Computed values

An F atom (bonded to Hf of the surface) of reacted TaF5 (split into F4Ta (on Hf and O) and F (on Hf)) on clean (-111) face of HfO2 in the monoclinic phase (coverage 0.76 per nm²) was studied in PBEsol ΔSCF on r2SCAN+rVV10 geometries (remark: its lab check passed, but had no case like this; other products may be lower), where its binding energy Eb of the fluorine 1s level with respect to the vacuum level of the surface without adsorbates (calibrated to one measured line) equals 689.22 eV. the reaction Ru(cod)(CO)3* → Ru(cyclo[CCH2CH2CHCHCH2CH2CH])(CO)3* + H* on Ru(0001) precovered with 7.5 O per nm² (1.59 nm² cell, cod: 1,5-cyclooctadiene) was studied in harmonic transition-state theory on r2SCAN+rVV10//rev-vdW-DF2 (remark: the same calculation in rev-vdW-DF2 missed its lab check on clean surfaces' barriers; a ligand is bound by another atom than usual; may be too fast, as any rise to the separated fragments isn't counted), where its log10 of the forward rate constant in s⁻¹ at 200 °C equals 7.1, its log10 of the forward rate constant in s⁻¹ at 300 °C equals 8.0 and its log10 of the forward rate constant in s⁻¹ at 400 °C equals 8.7. F occupying the oxygen site in amorphous 1:1:2 In-Ga-Zn oxide (at an O site originally bonded to Zn at 1.94 Å, Zn at 2.00 Å, In at 2.12 Å, Ga at 2.14 Å) was studied in DD-PBE0 (remark: a learned potential made the glass; not checked against measurements; one site in one model; includes a lasting rearrangement of the glass), where its Fermi level, counted upwards from the conduction band minimum, at which the ion takes two electrons and parts into a neutral O vacancy and a distant ion (charge +1) equals -0.13 eV. wurtzite GaN with Mg on 6.25% of the cation sites and Mo on 2.08% of the cation sites (stress-free, one quasi-random Ga44Mg3MoN48 cell, uniform polarization reversal through the layered hexagonal structure) was studied in HSE06 on r2SCAN+rVV10 geometries, where its calculated energy band gap (at the transition state) equals 1.90 eV. one adsorbed Nb atom on an Ir(111) substrate was studied in r2SCAN+rVV10, where its d_min(adatom–Ir) at the saddle point of the lowest-energy hopping path equals 2.32 Å, its zTS − z_top(clean) for the lowest-barrier hop equals 1.84 Å, its net Bader charge at the saddle point of the lowest-energy hopping path equals 1.19 e and its abs(ms) of the adatom from Hirshfeld partitioning, saddle point of the lowest-barrier hop equals 0.00 μ_B. Bi/β-Mo2N(001) (single adatom, clean surface) was studied in r2SCAN+rVV10 (remark: this method missed its lab check on metal adatoms; the slab's magnetism may be an artefact), where its adatom adsorption energy, E_ads = E(slab+atom) − E(slab) − E(atom) equals -4.181 eV. Within RPBE//rev-vdW-DF2, *SiCl3I → *SiCl2I + *Cl on the Co/Si-terminated CoSi2(110) facet (remark: a lower path, on which other bonds change too, may exist; the reactant is unbound in this method, so this means little) is found to have an activation energy from the adsorbed reactant of 1.12 eV. Within r²SCAN, an O atom (bonded to 1 In and 2 Ga; 3.75 Å from the defect) at an O vacancy with one H 3.5 Å away (charge -1; as H on metal; the missing O was bonded to 3 In and 1 Ga; the metals nearest to the vacant site are In at 1.6 Å, In at 1.8 Å, In at 2.2 Å, Zn at 3.5 Å and Ga at 3.6 Å) in a-InGaZnO4 (remark: such values missed their lab check; a learned potential made the glass; metals trap two of the electrons, and in HSE06 such forms are almost never as stable as charge +1) is found to have an electric quadrupole coupling constant C_Q of the O-17 nucleus of 5.50 MHz and a η (EFG) of 0.08. N substituting for Si at an a-type threading edge dislocation (TED) in SiC in P6_3mc (4H polytype, Burgers vector 1/3⟨11-20⟩, line along [0001], glide plane (1-100), lowest core structure found, one defect per 10.1 Å of line) was studied in r²SCAN (remark: this method missed its lab check in Si; may not be converged with the cell's size; a better reconstructed core would probably bind less), where its Eb to the dislocation (Eb > 0 attractive), EF − E_VBM = 0.69 eV equals 5.59 eV and its Eb to the dislocation (Eb > 0 attractive), EF − E_VBM = 1.38 eV equals 5.56 eV. Within DD-PBE0 on HSE06 geometries, a Co atom occupying a Hf lattice site (Co_Hf) in HfZrO4 in Pc (polar orthorhombic phase, Hf and Zr in alternate (001) planes, charge 0, spin 5/2, about C1 symmetry, nucleus: Hf with 7 O at 2.01 to 2.35 Å, 3.97 Å from the atom with the most spin) (remark: hardly checked against measurements for such a metal; a lower, rearranged state exists; the isotropic part lacks core polarization) is found to have a Hf-177 isotropic HFCC of -2.19 MHz and a ¹⁷⁷Hf anisotropic hyperfine parameter b (A∥ = a + 2b) of -0.05 MHz. a single Al atom adsorbed at a close-packed step of W(110) was studied in r2SCAN+rVV10 (remark: this method missed its lab check on barriers; the slab's magnetism may be an artefact), where its Ea for hopping on the upper terrace equals 0.622 eV, its activation energy for adatom hopping along the foot of the step equals 0.557 eV, its step-edge crossing barrier for a downward hop, referenced to the adatom at the upper edge equals 0.978 eV and its Ehrlich–Schwoebel barrier for hopping (step-descent saddle energy minus terrace saddle energy) equals 0.524 eV. Within r2SCAN molecular dynamics, the Si primary knock-on atom (PKA) in SiO2 (α-quartz structure, bonded to 4 O, 180-atom cell at 0 K, kicked along [-0.41 0.18 0.24 -1], 51° from pointing at a bonded neighbour, on a line that passes 1.2 Å from the O atom 1.1 Å ahead) is found to have a maximum kinetic energy of any atom other than the PKA at a recoil energy of 11.9 eV of 1.6 eV, a maximum kinetic energy of any atom other than the PKA at a recoil energy of 14.3 eV of 1.7 eV, a maximum kinetic energy of any atom other than the PKA at a recoil energy of 17.2 eV of 1.9 eV, a maximum kinetic energy of any atom other than the PKA at a recoil energy of 20.6 eV of 2.1 eV, a maximum kinetic energy of any atom other than the PKA at a recoil energy of 24.8 eV of 2.4 eV and a maximum kinetic energy of any atom other than the PKA at a recoil energy of 29.7 eV of 2.5 eV. Within HISS, interstitial W in zinc-blende GaAs in F-43m (net spin 1 μB at charge +1 and 0 μB at charge 0) (remark: from an extrapolated curve; such barriers missed their lab check, and real ones can be far lower) is found to have a classical activation energy for hole capture at charge 0, from the CC diagram of 1.85 eV. the Ge-Ge bond oxidation of Ge(GeH3)2(OH)-GeH3 (germanium cluster model) by H2O2 with HCl in aqueous solution (3 further explicit waters, etchant at 1 mol/L, its parts already together, one-step oxidation) was studied in ωB97M-V/SMD//B3LYP-D4 (remark: this method missed its lab check), where its G(reactant complex) − G(separated reactants) at 25 °C equals 0.4 kJ/mol, its ΔG‡ (separated-reactant reference), 2 Ge-O bonds form while Ge-Ge and O-O break, 25 °C equals 128.2 kJ/mol and its Gibbs free energy of the product complex relative to the separated reactants at 25 °C equals -366.5 kJ/mol. Within r2SCAN+rVV10, anatase TiO2 with 1 B for Ti and 1 Ta for Ti in 16 formula units (lowest arrangement found, stress-free, space group P1) (remark: not checked against measurements) is found to have a maximum displacement of oxygen atoms from their ideal sites of 0.42 Å. an adsorbed niobium cluster of 6 atoms on single-layer MoSe2 (lowest form found, unreacted with the surface) was studied in GGA-PBEsol (remark: the same calculation in r2SCAN+rVV10 missed its lab check), where its energy per atom to break the cluster up completely into isolated adatoms on the surface equals 2.69 eV, its energy per atom relative to the bulk metal equals 2.32 eV and its ΔE of fission into supported clusters of size 3 and 3 equals 4.16 eV. Within r²SCAN, an isolated 0.71 nm thick (111) slab of Ag in Fm-3m (3 atomic layers, with 6.9 N atoms/nm² adsorbed in an ordered layer on the top face, 300 K, current along [1-21]) (remark: not checked against measurements; magnetic here, unlike the bulk, perhaps spuriously; the adsorbed layer is unstable against desorbing as molecules) is found to have a conductance per unit width in the ballistic limit (Fermi energy shifted by -0.2 eV) of 4.59 G₀/nm, a conductance per unit width in the ballistic limit (Fermi energy shifted by -0.1 eV) of 4.33 G₀/nm, a conductance per unit width in the ballistic limit (Fermi energy shifted by +0.1 eV) of 3.65 G₀/nm and a conductance per unit width in the ballistic limit (Fermi energy shifted by +0.2 eV) of 3.71 G₀/nm. Within PBEsol ΔSCF on r2SCAN+rVV10 geometries, a Mg atom (bonded to 5 C, and to 2 Ni and Si of the surface) of adsorbed MgCp2 (with a ligand detached from its metal) on bare NiSi(010), in the setting Pnma, whose b is the shortest axis (coverage 0.89 per nm²) (remark: not checked against measurements; the thin slab distorts; the surface is metastable, as it has a lower form; partly dissociated, with a bond stretched by over 18%; at best metastable, as a reacted form is lower) is found to have a core-level Mg 2p3/2 binding-energy shift (relative to Mg bonded to 10 C in gaseous MgCp2, after adding the adsorbate-free surface's work function) of -1.46 eV. A surface O atom (bonded to H and 3 La, and to Al of the adsorbate; 0.1 Å above the adsorbate-free surface's top heavy atom) beside the adsorbed product of the step O-H* + O-AlMeCl* → (O)2AlCl* + CH4 (earlier: AlMe2Cl monomer binds at O-H and loses Me as CH4) on hydroxylated h-La2O3(0001) with 10.0 OH nm⁻² (coverage 0.83 per nm²) was studied in r2SCAN ΔSCF on r2SCAN+rVV10 geometries (remark: its lab check passed, but had no case like this; one of several forms of this termination; the surface is metastable, as it has a lower form; the substrate's O line converged slowly; the product may have lower forms), where its O 1s XPS shift due to initial-state effects, measured from the substrate's own peak equals 1.66 eV. the reaction of aqueous H2PO4⁻ with the arsenic-doped oxide model cluster Si(OH)3-OAs(OH)2 that breaks the Si–O bond (3 further explicit waters, etchant at 1 mol/L, associative path) was studied in B3LYP-D4/C-PCM (remark: this method missed its lab check), where its G(top) − G(bottom) at 25 °C for the two points that set the ωB97M-V barrier equals 51.9 kJ/mol. SiF2CH3 on Si/Ti-terminated Ti5Si3(0001) was studied in rev-vdW-DF2 (remark: the program warned about an electronic state), where its Bader net charge Q_ads equals -0.74 e, its adsorbate-induced work function change, one adsorbate per 1.44 nm² equals -0.14 eV and its maximum harmonic vibrational wavenumber of the adsorbate equals 3031 cm⁻¹. the decomposition of adsorbed SiH2I2 to adsorbed SiH2I and adsorbed I on silicon-terminated NiSi2(111) with 15.6 preadsorbed silicon atoms per square nanometer (1.15 nm² cell) was studied in harmonic transition-state theory on rev-vdW-DF2 (remark: this method missed its lab check on clean surfaces' barriers), where its log10 of the forward rate constant in s⁻¹ at 200 °C equals 8.7, its log10 of the forward rate constant in s⁻¹ at 300 °C equals 9.4, its log10 of the forward rate constant in s⁻¹ at 400 °C equals 9.8 and its log10 of the reactive sticking coefficient at 300 °C equals -3.4. Within RPBE ΔSCF on r2SCAN+rVV10 geometries, a surface Mo atom (bonded to 2 O and 10 Mo, and to N of the adsorbate; 1.0 Å below the adsorbate-free surface's top heavy atom; one of 2 alike) beside reacted Zr(NEtMe)4 (split into C9H24N3Zr (on Mo and O) and C3H8N (on Mo)) on (110) surface of molybdenum with a 2×1 superstructure of oxygen in threefold hollows at half-monolayer coverage (coverage 0.55 per nm²) (remark: its lab check passed, but had no case like this; other products may be lower) is found to have a Mo 3d5/2 binding energy (referenced to the Fermi level, calibrated to one measured line) of 228.30 eV and a binding energy offset of the molybdenum 3d5/2 photoemission peak from the substrate's own peak of 0.41 eV. the reaction Hf(CH3O)(MeCp)2(CH3)(NH)* → Hf(CH3O)(MeCp)2(CH3)* + NH* on Hf/N-terminated HfN(100) was studied in optB88-vdW//rev-vdW-DF2 (remark: the same calculation in rev-vdW-DF2 missed its lab check), where its activation energy from the adsorbed reactant equals 1.69 eV. A pair made of a Mg atom occupying an Al lattice site and an interstitial H atom (Mg_Al–H_i) in wurtzite AlN (charge -1, spin 1/2, about Cs symmetry, nucleus: Al with 4 N at 1.84 to 1.91 Å, 3.9 Å from the atom with the most spin, mean of 2 alike) was studied in DD-PBE0 on HSE06 geometries (remark: this charge is never the stable one; the isotropic part lacks core polarization), where its isotropic component of the aluminum-27 hyperfine interaction equals 42.3 MHz and its ²⁷Al dipolar hyperfine coupling b (A∥ = a_iso + 2b) equals 3.86 MHz. An O atom (bonded to 3 In; 2.81 Å from the defect) at an O vacancy holding one H (charge +1; as H on metal; the missing O was bonded to 4 In; nearest metals In at 2.1 Å, In at 2.1 Å, In at 2.4 Å, In at 2.5 Å and In at 3.5 Å) in a-In2O3 was studied in r²SCAN (remark: not checked against measurements; a learned potential made the glass; without the cell's charged background, about 0.2 eV higher per unit of positive charge; with the core hole its sign may differ), where its initial-state O 1s core-level shift (CLS) from the mean O binding energy in the defect-free film equals 0.06 eV and its initial-state contribution to the O 1s binding energy shift, referenced to the same atom with no defect present equals 0.18 eV. an N dangling bond (backed by two Si) with added H near the interface of Si3N4 on the polar faces of Al0.25Ga0.75N (3.3 Å into the amorphous Si3N4 from interface 1, the metal face, (0001), of Al0.25Ga0.75N against Si3N4) was studied in r²SCAN (remark: one site in one model; the defect moves or rebonds away from this site; a lower structure may be missing; not checked against measurements), where its H passivation (binding) energy vs. interstitial H at 5.7 Å depth in amorphous Si3N4, EF − EV = Eg/2 in Al0.25Ga0.75N, positive if bound equals 1.31 eV and its Eb (>0 bound) vs. interstitial H at 5.7 Å in a-Si3N4, EF = E_CBM(Al0.25Ga0.75N) equals -0.73 eV. Cl occupying the oxygen site in amorphous 1:2:1 In-Ga-Zn oxide (at an O site originally bonded to Ga at 1.85 Å, Zn at 1.94 Å, In at 2.27 Å) was studied in HSE06 (relaxed in HSE06) (remark: a learned potential made the glass; not checked against measurements; one site in one model), where its Fermi level, counted upwards from the conduction band minimum, at which the ion takes two electrons and parts into a neutral O vacancy and a distant ion (charge +1) equals 0.20 eV. W diffusing by the vacancy mechanism in Ti2AlC in P6_3/mmc (starting from W on Al's site and a vacancy of Al, whose lowest pair has W moved to Ti's site) was studied in optB86b-vdW on r2SCAN geometries (remark: the same calculation in r2SCAN missed its lab check), where its Q at fixed vacancy concentration equals 0.71 eV. the aqueous conversion of [MoO(C2H3O2)(OH)2(H2O)2] (distorted octahedral, doublet, ligand bound by 1 carboxyl O) to [MoO(C2H3O2)(OH)2(H2O)] (square pyramidal, doublet, ligand bound by 1 carboxyl O) (balanced by liquid water; ligand, in any protonation state: acetate) was studied in LC-ωPBE-D3(BJ)/SMD//B3LYP-D4 with no outer waters (remark: not checked against measurements), where its standard Gibbs energy difference (products − reactants) at 25 °C equals -11.5 kJ/mol. Within r2SCAN+rVV10, Ag on Sb's site in BiSbTe3 in P2/m (an ordered alloy) is found to have a Q_Bader(Ag), q = -2 of 0.13 e. Within r²SCAN, an H atom (neighbours In at 1.79 Å (which has 5 O); nearest O at 2.86 and 2.91 Å) at interstitial H (charge -1; as H on metal; nearest metals In at 1.8 Å, Zn at 2.6 Å, In at 3.1 Å, Zn at 3.1 Å and Zn at 3.1 Å) in a-InZnO (In:Zn = 1:1) (remark: such values missed their lab check, which had only other elements; a learned potential made the glass; usually not the lowest form at this charge) is found to have a ²H QCC (C_Q) of 0.050 MHz and a η (EFG) of 0.03.